Simulation summary

compound, system, theory, remark, "Eb (>0 bound) vs. interstitial H at 5.1 Å in GaN, EF = E_VBM(GaN) [eV]"
C on N's site with added H near the interface of Al2O3 on GaN(0001), "Al2O3/GaN interface 1, gallium-polar (0001) orientation of the GaN, 1.5 Å into the GaN", DFT-r2SCAN, one site in one model; includes a wider rearrangement of the stack; its depth differs with its charge; not checked against measurements, 0.88